{"compound": "Mg3CdPbSeTe4", "space_group": "Cm, No. 8", "method": "r2SCAN", "electron effective mass [m₀]": 0.54}
{"compound": "C10H10Br4N2Pt", "space_group": "C2/m, No. 12", "method": "HSE06+D3(BJ)", "electron effective mass [m₀]": 2.57}
{"compound": "chalcopyrite CuBSe2", "system": "+1% equibiaxial strain in (100), other strain components zero", "method": "PBEsol", "electron effective mass [m₀]": 0.43}
{"compound": "C6H5IN2", "space_group": "P-1, No. 2", "method": "EV93", "remark": "doubtful", "electron effective mass [m₀]": 4.58}
{"compound": "K3GaP2", "space_group": "C2/c, No. 15", "method": "SCAN", "electron effective mass [m₀]": 0.35}
{"compound": "GaAl3P4", "space_group": "P-43m", "method": "PBEsol", "electron effective mass [m₀]": 0.41}
{"compound": "ZnAl4Sb4S", "space_group": "R3m, No. 160", "method": "HSE06", "electron effective mass [m₀]": 0.19}
{"compound": "Sr3Ga2O6", "space_group": "I4/mmm", "method": "PBEsol", "electron effective mass [m₀]": 0.34}
{"compound": "CH7P7Se4", "space_group": "Pc, No. 7", "method": "rVV10", "electron effective mass [m₀]": 2.08}
{"compound": "ZrMoWO8", "space_group": "Cm, No. 8", "system": "uniaxial strain ∥ [010]: +1.5%, transverse dimensions constant", "method": "GLLB-SC", "electron effective mass [m₀]": 1.22}
{"compound": "BiSbSe3", "space_group": "P2_1/m, No. 11", "method": "HSE06", "remark": "doubtful", "electron effective mass [m₀]": 0.15}
{"compound": "carbon disulfide", "space_group": "P4_2/mnm, No. 136", "system": "(001) biaxial strain, ε = +1.5%", "method": "vdW-DF", "remark": "doubtful", "electron effective mass [m₀]": 1.71}